MgAl2O4 (Cmcm), Ti substituting for Al, 1 in 12 by r²SCAN -> net spin magnetic moment per cell 1 μB, maximum local spin moment 0.702 μB
Sc₃PtC (Imma, #74), V(C)×, 30-atom cell, from the pure elements by HSE06 (remark: doubtful: it includes the strain energy of another functional's geometry) -> defect formation energy 1.06 eV
CsSnS₃ (P1̄, #2), (110) face, 14.4 Å film by HISS -> calculated minimum vertical band gap 3.478 eV [experiment: bulk CsSnS3 (triclinic, P-1): band gap = 2.44 eV]
AgPSe (Pnma) by PBEsol -> mean atomic volume 22.0 Å³ per atom
Ta₂Nb₅N₇ (P6̄m2, #187), P(N) (site 3 of 4), 14.3% P by SG4 -> calculated energy gap between occupied and unoccupied states 0.000 eV
V₂MoSi (Ama2, #40), (110) face, 3.8 Å film by r²SCAN -> workfunction 4.09 eV
Pd4AuCu (P4/mmm), (110) surface, 11.7 Å film by r²SCAN -> ⟨dNN⟩ 2.674 Å, separation of the film's two opposite outermost atomic planes 10.03 Å, shortest interatomic contact 2.548 Å
ordered PuSb₀.₅P₀.₅ (P4/mmm, #123) by PET-OMat-S (machine-learned potential) -> mean atomic volume 26.8 Å³ per atom
Pd (R-3m), (0001) surface, 13.6 Å film by PET-OMat-S (machine-learned potential) -> E_surf 1.20 J m⁻² [experiment: Pd (fcc, Fm-3m): mean surface energy = 2.1 J/m²]
Ta₃W₁₃ (Amm2, #38), Cᵢ×, 32-atom cell, Ta-rich by r²SCAN+SOC (remark: doubtful: it includes the strain energy of another functional's geometry) -> defect formation energy 1.17 eV
LaNiSb2 (P4/nmm), Al substituting for Ni, 12.5% Al by r²SCAN -> lattice parameter a 4.407 Å, cell parameter along the c axis 10.21 Å, average nearest-neighbor distance at the 4-coordinate dopant site 2.701 Å, change in average atomic volume 0.483 %
SrLaNiO₄ (I4mm, #107), (100) face, 7.6 Å film by r²SCAN (remark: doubtful) -> workfunction 3.37 eV
ordered Sc₀.₆₂₅Al₀.₃₇₅N (P2/m, #10), Al(Sc)× (site 3 of 4), 32-atom cell by N12 -> calculated widest band gap in the vicinity of the Fermi level 0.420 eV, calculated energy gap between occupied and unoccupied states 0.420 eV
Cd2HgS2Te (Imm2), (010) surface, 12.9 Å film by PET-MAD-S 1.6 (machine-learned potential) -> E_surf 0.44 J m⁻²
CaRh₂GeP (I4mm, #107), (100) face, 6.0 Å film by PBEsol (remark: doubtful) -> density of states within about 0.2 eV of the Fermi energy 0.488 states/eV per atom
Pb3Sn2SeTe4 (I4/mmm) by PBEsol -> B0 46 GPa
KRb3AuBr2Cl (Pm) by rVV10 (remark: doubtful: it includes the strain energy of another functional's geometry) -> E_form -1.60 eV/atom
In₃PAs₂ (Imm2, #44), (100) face, 6.4 Å film by HSE06 -> ionization energy 5.40 eV
Zr₆IrSb₂ (P6̄2m, #189) by PET-OMat-S (machine-learned potential) -> mean atomic volume 22.0 Å³ per atom
La₃NbO₇ (Cmcm, #63), Bi(Nb), 1 in 4 by PBEsol -> calculated widest band gap in the vicinity of the Fermi level 2.139 eV, calculated energy gap between occupied and unoccupied states 2.139 eV [experiment: undoped La3NbO7 (phase not stated): band gap = 3.9 eV (powder)]
TlHfS₂Cl (P2₁/m, #11) by HSE06 -> E_form -1.48 eV/atom
Be₂Si₂As₃P (C2, #5) by GAM -> reciprocal of the direction-averaged inverse hole effective mass 0.261 mₑ, VRH shear modulus G 63.37 GPa, E_Hill 149.2 GPa, Γ-point frequency of the computational cell's topmost phonon branch 544.5 cm-1, excess enthalpy over a mechanical mixture of I4̄2d BeSiP₂ and I4̄2d BeSiAs₂ 6.796 meV per atom, isotropic Poisson ratio (VRH) 0.177
Ta2Nb2MoSe10 (R3m) by SOGGA -> density of states within about 0.4 eV of the Fermi energy 0.575 states/eV per atom
Rh₆Ni₅Pt₃ (Amm2, #38) by PBEsol -> mass density 13.81 g/cm³, ⟨dNN⟩ 2.596 Å, lattice parameter a 3.742 Å, unit-cell parameter b 3.718 Å, cell parameter along the c axis 25.85 Å, average distance between Ni and its 12 nearest neighbours 2.615 Å
AgCl (R3m, #160) by WC (remark: doubtful: it includes the strain energy of another functional's geometry) -> E_form -0.38 eV/atom [experiment: AgCl (cerargyrite, Fm-3m): formation enthalpy = -127.07 kJ/mol (298 K)]
Ca₂MgRh₃ (P6₃/mmc, #194) by PBEsol -> B0 100 GPa
PtTa₂S₆ (C2/m, #12), free-standing 2D crystal, 2 layers by r²SCAN -> calculated band gap 0.00 eV
YLuO₃ (Cm, #8), Zr(Lu) (site 2 of 3), 1 in 6 by PBEsol -> net spin magnetic moment per cell 0.958 μB, maximum local spin moment 0.257 μB
WMoTe2SSe, sheet by r²SCAN -> ⟨dNN⟩ 2.531 Å, separation of the outermost nuclei along the surface normal 3.807 Å, lattice parameter a 3.400 Å, unit-cell parameter b 5.848 Å, average distance between S and its 3 nearest neighbours 2.412 Å, average distance between Te and its 3 nearest neighbours 2.729 Å
LuOBr (R-3m) by r²SCAN+D3(BJ) -> calculated band gap 4.22 eV
Ti₂Ru (Cmcm, #63), Ti(Ru)×, 36-atom cell, Ti-rich by PBEsol -> defect formation energy 0.42 eV
LaInZnTe₃ (P2₁/m, #11) by vdW-DF2 -> electron effective mass m* 0.20 mₑ